[CCSD(T)//ωB97X-D3(BJ)] gas-phase dissociative ionization e⁻ + NHtBu → (CH3)2CNH⁺ + CH3 + 2 e⁻, parent molecule: tert-butylaminyl radical (remark: not checked against measurements): 0 K thermochemical threshold energy = 9.73 eV
[B2GP-PLYP-D3(BJ)//ωB97X-D3(BJ)] gas-phase ion-pair dissociation e⁻ + WOCl4(C2H4) → WOCl3(C2H4)⁺ + Cl⁻ + e⁻ (remark: not checked against measurements): 0 K thermochemical threshold energy = 7.05 eV
[r2SCAN-D4//ωB97X-D3(BJ)] gas-phase dissociative electron attachment e⁻ + SnMe3(dmae) → SnMe2(dmae) + CH3⁻, dmae: 2-dimethylaminoethoxo (remark: not checked against measurements): 0 K thermochemical threshold energy = 2.58 eV
[B2GP-PLYP-D3(BJ)//ωB97X-D3(BJ)] the gas-phase dissociative electron attachment e⁻ + BH3(CO) → BH2(CO) + H⁻ (remark: not checked against measurements): 0 K thermochemical threshold energy = 2.71 eV
[PBE0-D3(BJ)//ωB97X-D3(BJ)] electron attachment to an isolated Sc(SH)2 molecule with dissociation into neutral Sc(SH) and the SH⁻ anion (remark: not checked against measurements; a ground state's spin is unsure): 0 K thermochemical threshold energy = 1.65 eV
[B2GP-PLYP-D3(BJ)//ωB97X-D3(BJ)] process TeHF(g) + e⁻ → TeF(g) + H⁺(g) + 2e⁻ (remark: not checked against measurements): 0 K thermochemical threshold energy = 16.10 eV
[r2SCAN-D4//ωB97X-D3(BJ)] the gas-phase dissociative ionization e⁻ + Mo(O)Et → MoEt⁺ (rearranged) + O + 2 e⁻ (remark: not checked against measurements): 0 K thermochemical threshold energy = 12.93 eV
[B2GP-PLYP-D3(BJ)//ωB97X-D3(BJ)] gas-phase dissociative electron attachment e⁻ + Cu(CNMe) → Cu⁻ + CNMe, CNMe: methyl isocyanide (remark: not checked against measurements): 0 K thermochemical threshold energy = -0.28 eV
[r2SCAN-D4//ωB97X-D3(BJ)] gas-phase dissociative electron attachment e⁻ + B(CH2Ph)Cl2 → BCl2⁻ + CH2Ph (remark: not checked against measurements): 0 K thermochemical threshold energy = 2.46 eV
[ωB97M-V//ωB97X-D3(BJ)] the gas-phase dissociative ionization e⁻ + Ta(iPr)F4 → TaF4 + iPr⁺ + 2 e⁻ (remark: not checked against measurements): 0 K thermochemical threshold energy = 9.94 eV
[PBE0-D3(BJ)//ωB97X-D3(BJ)] gas-phase DEA reaction RuH2(PF3)2 + e⁻ → RuH(PF3)2⁻ + H (remark: not checked against measurements): 0 K thermochemical threshold energy = 0.72 eV
[ωB97M-V//ωB97X-D3(BJ)] gas-phase dissociative ionization e⁻ + MoCl5(NHMe2) → MoCl5 + HNMe2⁺ + 2 e⁻ (remark: not checked against measurements): 0 K thermochemical threshold energy = 9.37 eV
[PBE0-D3(BJ)//ωB97X-D3(BJ)] neutral loss of C2F on electron ionization of gaseous C3F3 (products: CF2⁺ + C2F + 2 e⁻), parent molecule: trifluoropropargyl radical (remark: not checked against measurements): 0 K thermochemical threshold energy = 15.58 eV
[B2GP-PLYP-D3(BJ)//ωB97X-D3(BJ)] gas-phase dissociative ionization e⁻ + MoCl5(NHtBu) → MoCl4(NHtBu)⁺ + Cl + 2 e⁻ (remark: not checked against measurements; the neutral has a lower form): 0 K thermochemical threshold energy = 9.70 eV
[B2GP-PLYP-D3(BJ)//ωB97X-D3(BJ)] dissociative electron capture by gaseous YCl2Br to give YClBr + Cl⁻ (remark: not checked against measurements): 0 K thermochemical threshold energy = 1.71 eV
[CCSD(T)//ωB97X-D3(BJ)] the gas-phase dissociative ionization e⁻ + SeMe(SH) → Se(SH) + CH3⁺ + 2 e⁻ (remark: not checked against measurements): 0 K thermochemical threshold energy = 12.19 eV
[B2GP-PLYP-D3(BJ)//ωB97X-D3(BJ)] gas-phase ion-pair formation e⁻ + Hf(NMe2)2 → Hf(NMe2)⁺ + NMe2⁻ + e⁻ (remark: not checked against measurements): 0 K thermochemical threshold energy = 9.36 eV
[r2SCAN-D4//ωB97X-D3(BJ)] the gas-phase dissociative ionization e⁻ + MoO2(OMe)2 → MoO(OMe)2⁺ + O + 2 e⁻ (remark: not checked against measurements): 0 K thermochemical threshold energy = 13.88 eV
[ωB97M-V//ωB97X-D3(BJ)] gas-phase ion-pair formation e⁻ + AlF3(OMe2) → AlF3⁻ + Me2O⁺ + e⁻ (remark: not checked against measurements): 0 K thermochemical threshold energy = 10.42 eV
[B2GP-PLYP-D3(BJ)//ωB97X-D3(BJ)] gas-phase dissociative ionization e⁻ + Sn(allyl)Me3 → Sn(allyl)Me2⁺ + CH3 + 2 e⁻ (remark: not checked against measurements): 0 K thermochemical threshold energy = 8.95 eV
[B2GP-PLYP-D3(BJ)//ωB97X-D3(BJ)] gas-phase dissociative electron attachment e⁻ + CF3OCF=CF2 → CF3O + C2F3⁻, parent molecule: perfluoro(methyl vinyl ether) (remark: not checked against measurements): 0 K thermochemical threshold energy = 2.42 eV
[r2SCAN-D4//ωB97X-D3(BJ)] the gas-phase dissociative electron attachment e⁻ + ZnCl2(NCMe) → ZnCl2⁻ + MeCN, NCMe: acetonitrile (remark: not checked against measurements): 0 K thermochemical threshold energy = -0.55 eV
[ωB97M-V//ωB97X-D3(BJ)] the gas-phase dissociative electron attachment e⁻ + BMe2(SMe) → BMe2 + SMe⁻ (remark: not checked against measurements): 0 K thermochemical threshold energy = 2.80 eV
[PBE0-D3(BJ)//ωB97X-D3(BJ)] gas-phase dissociative ionization e⁻ + Mo(PMe3)2 → Mo(PMe3)⁺ + PMe3 + 2 e⁻ (remark: not checked against measurements): 0 K thermochemical threshold energy = 5.77 eV